DFT results

## non-crystalline In–Ga–Zn oxide with [In]:[Ga]:[Zn] = 2:1:3, O atom (bonded to 3 In and 1 Zn; 3.58 Å from the defect) at interstitial H (charge +1; as a hydroxyl; nearest metals Zn at 2.3 Å, Zn at 2.3 Å, Zn at 2.7 Å, Zn at 2.7 Å and Ga at 2.8 Å)
LAK on r²SCAN geometries results
remark: such values missed their lab check; a learned potential made the glass
C_Q(¹⁷O): 1.31 MHz

## a-InGaZnO4 (low density, 5.24 g/cc), O atom (bonded to 4 In at 2.12 to 2.49 Å), sample 4, generated by quenching, no defect introduced
HSE06 on r²SCAN geometries results
remark: such values missed their lab check; a learned potential made the glass
C_Q(¹⁷O): 3.35 MHz